With r2SCAN, we obtain for a free-standing 0.87 nm diameter [111] nanowire of osmium monosilicide (space group Pm-3m) (wire stoichiometry Os$_{12}$Si$_{12}$, 24 atoms in the 1D unit cell, temperature 300 K, axial current flow) (remark: not checked against measurements; another spin state competes) a ballistic conductance of 7.30 G₀, a G$_{ballistic}$/A of 0.944 ×10¹⁵ S/m², a specific ballistic conductance (G/A) divided by its bulk value of 2.01 and a conductivity relative to bulk at the same constant relaxation time of 0.758.
With RPBE on rescaled r2SCAN geometries, we obtain for a free-standing 0.81 nm diameter [110] nanowire of AlMo$_{3}$ (space group Pm-3n) (wire stoichiometry Al$_{6}$Mo$_{18}$, 24 atoms in the 1D unit cell, temperature 300 K, axial current flow) (remark: not checked against measurements; functionals differ widely on its moments; its moments gain little, and may vanish with more k-points) a ballistic electrical conductance for a chemical potential shift of -0.2 eV of 1.68 G₀, a ballistic electrical conductance for a chemical potential shift of -0.1 eV of 2.02 G₀, a ballistic electrical conductance for a chemical potential shift of +0.1 eV of 1.70 G₀ and a ballistic electrical conductance for a chemical potential shift of +0.2 eV of 1.15 G₀.
With PBEsol + non-self-consistent spin-orbit coupling on rescaled r2SCAN geometries, we obtain for a free-standing 0.44 nm diameter [100] nanowire of hafnium nitride (space group Fm-3m) (wire stoichiometry Hf$_{3}$N$_{3}$, 6 atoms in the 1D unit cell, temperature 300 K, axial current flow) (remark: not checked against measurements; run without spin, though it may be magnetic) a ballistic electrical conductance for a chemical potential shift of -0.2 eV of 1.00 G₀, a ballistic electrical conductance for a chemical potential shift of -0.1 eV of 1.01 G₀, a ballistic electrical conductance for a chemical potential shift of +0.1 eV of 1.96 G₀ and a ballistic electrical conductance for a chemical potential shift of +0.2 eV of 2.00 G₀.
Calculations on a free-standing 2 nm diameter [111] nanowire of AlIr (space group Pm-3m) (wire stoichiometry Al$_{61}$Ir$_{61}$, 122 atoms in the 1D unit cell, temperature 300 K, axial current flow) with r2SCAN (remark: not checked against measurements) yield a ballistic conductance of 9.71 G₀, a G$_{ballistic}$/A of 0.238 ×10¹⁵ S/m², a specific ballistic conductance (G/A) divided by its bulk value of 0.774 and a conductivity relative to bulk at the same constant relaxation time of 0.373.
With RPBE on rescaled r2SCAN geometries, we obtain for a free-standing 0.45 nm diameter [001] nanowire of titanium disilicide (space group Cmcm) (wire stoichiometry TiSi$_{3}$, 4 atoms in the 1D unit cell, temperature 300 K, axial current flow) (remark: not checked against measurements; partly reconstructed from the ideal cut) a ballistic electrical conductance for a chemical potential shift of -0.2 eV of 1.98 G₀, a ballistic electrical conductance for a chemical potential shift of -0.1 eV of 2.16 G₀, a ballistic electrical conductance for a chemical potential shift of +0.1 eV of 1.44 G₀ and a ballistic electrical conductance for a chemical potential shift of +0.2 eV of 2.75 G₀.